| Crystal | Space group | Case | Functional | Remark | Result |
|---|---|---|---|---|---|
| TaW2Cr | Imm2 | - | r2SCAN | - | DOS within ~0.2 eV of E_F 0.404 states/eV per atom; mean carrier speed at the Fermi energy 6.698 10⁵ m/s |
| ZrAu2Al | Fm-3m | - | SCAN | - | DOS within ~0.2 eV of E_F 0.291 states/eV per atom; mean carrier speed at the Fermi energy 7.897 10⁵ m/s |
| ScS | P63/mmc | - | LDA | - | DOS within ~0.2 eV of E_F 0.594 states/eV per atom; mean carrier speed at the Fermi energy 4.049 10⁵ m/s |
| YTiSe | P4/nmm | - | HSE06 | - | DOS within ~0.2 eV of E_F 0.213 states/eV per atom; spin polarization P close to the Fermi level -38.89 %; VRH shear modulus G 51.57 GPa; Young's modulus (Voigt–Reuss–Hill average) 127.3 GPa; c11 140.3 GPa; c12 82.04 GPa |
| LaPdAg2 | R3m | - | AM05 | - | DOS within ~0.2 eV of E_F 0.535 states/eV per atom; mean carrier speed at the Fermi energy 4.816 10⁵ m/s |
| Ru4Al3Ge | P4/mmm | in the Fe4Al3Ge lattice | HSE06 | doubtful: a control may not isolate what it is meant to, or may not be quite as described | DOS within ~0.2 eV of E_F 0.345 states/eV per atom |
| MgLu3N | Pm-3m | - | PBEsol+SOC | - | DOS within ~0.2 eV of E_F 1.054 states/eV per atom |
| MgMn3Se2Te2 | P3m1 | external pressure of 8 GPa | mTASK | - | DOS within ~0.2 eV of E_F 0.371 states/eV per atom; spin polarization P close to the Fermi level 43.81 %; maximum spin magnetic moment on a single atom 4.328 μ_B |
| CaMgAu2 | P4/mmm | - | MGGAC | - | DOS within ~0.2 eV of E_F 0.379 states/eV per atom; mean carrier speed at the Fermi energy 8.603 10⁵ m/s |
| TaSi3CGe3 | Pmm2 | - | r2SCAN | - | DOS within ~0.2 eV of E_F 0.360 states/eV per atom |
| LaPd2Al | R-3m | - | MS2 | - | DOS within ~0.2 eV of E_F 0.549 states/eV per atom; mean carrier speed at the Fermi energy 5.346 10⁵ m/s |
| AlB3N3Sb | Cm | - | HSE06 | - | DOS within ~0.2 eV of E_F 0.083 states/eV per atom |